formula; system; theory; remark; result
decomposition of surface-bound O2 to 2 surface-bound oxygen atoms on Ir(111) already carrying 9.7 O per nm²; simulation cell of 1.03 nm² in the surface plane; rev-vdW-DF2; "this method missed its lab check on clean surfaces' barriers; the barrier may be too high, as the path starts above the reactants' lowest state; the layer rearranges into a higher form than its reference, and a lower one may exist; the search may have missed a lower arrangement of the layer"; "reverse activation barrier from the separately adsorbed products 1.50 eV; energy of the transition state less that on the clean surface, both relative to the gas 1.31 eV"
Mo(N(CH3)2)4* → Mo(CH3NCH2)(N(CH3)2)3* + H* on C-precovered Mo(110) (9.1 C/nm²); simulation cell of 1.75 nm² in the surface plane; rev-vdW-DF2; "this method missed its lab check on clean surfaces' barriers; the surface itself rearranges; the layer rearranges into a lower form than its reference; the layer has a lower arrangement that the search missed; counts from the reactant's rearranged layer; may include a further rebuilding of the surface"; reverse activation barrier from the separately adsorbed products 1.46 eV
the reaction H2* → 2 H* on Ru(10-15) precovered with 2.4 (EtCp) per nm²; 1.69 nm² cell; optB88-vdW//rev-vdW-DF2; the same calculation in rev-vdW-DF2 missed its lab check on clean surfaces' barriers; "reverse activation barrier from the separately adsorbed products 0.78 eV; energy of the transition state relative to the gas-phase reactant -0.14 eV"
reaction Ti(C6H6)2* → Ti(cyclo[CCHCHCHCHCH])(C6H6)* + H* on Si-terminated C54-TiSi2(111) precovered with 15.4 Si per nm²; simulation cell of 1.82 nm² in the surface plane; optB88-vdW//rev-vdW-DF2; "the same calculation in rev-vdW-DF2 missed its lab check on clean surfaces' barriers; the surface itself rearranges; the layer rearranges into a lower form than its reference; the barrier may be too high, as the path starts above the reactants' lowest state; the layer is metastable; the barrier may be too low, as DFT didn't follow the whole path"; reverse activation barrier from the separately adsorbed products 2.54 eV
the reaction CpH* → (Cp)* + H* on Al/Ni-terminated NiAl(110) precovered with 6.4 Al(CH3) per nm²; 0.94 nm² cell; RPBE//rev-vdW-DF2; the layer rearranges into a higher form than its reference, and a lower one may exist; "reverse activation barrier from the separately adsorbed products 2.74 eV; energy of the transition state relative to the gas-phase reactant 4.21 eV"
hydrogen transfer to the surface (AlH(CH3)2* → Al(CH3)2* + H*) on θ-CuAl2(001) with Al termination and an initial Cu adatom density of 21.9 nm⁻²; simulation cell of 1.46 nm² in the surface plane; r2SCAN+rVV10//rev-vdW-DF2; "the same calculation in rev-vdW-DF2 missed its lab check on clean surfaces' barriers; the surface itself rearranges; the layer rearranges into a lower form than its reference; an adsorbed state may be short-lived; the layer has a lower arrangement that the search missed; the barrier may be too high, as the path starts above the reactants' lowest state; counts from the reactant's rearranged layer; the layer is metastable; the products may have a lower form, or attract; the top lies below the separated reactants or products"; reverse activation barrier from the separately adsorbed products -0.38 eV
NH2* decomposition into NH* and H* on rhodium (111) precovered with 7.9 NH nm⁻²; simulation cell of 1.01 nm² in the surface plane; rev-vdW-DF2; "this method missed its lab check on clean surfaces' barriers; the barrier may be too high, as the path starts above the reactants' lowest state"; "reverse activation barrier from the separately adsorbed products 0.85 eV; energy of the transition state less that on the clean surface, both relative to the gas 1.55 eV"
N2* dissociation to 2 N* on Si-terminated tetragonal MoSi2(112) in the presence of preadsorbed nitrogen (9.7 atoms/nm²); simulation cell of 1.24 nm² in the surface plane; RPBE//rev-vdW-DF2; "the surface itself rearranges; the layer rearranges into a lower form than its reference; the layer has a lower arrangement that the search missed; may include a further rebuilding of the surface"; reverse activation barrier from the separately adsorbed products 1.85 eV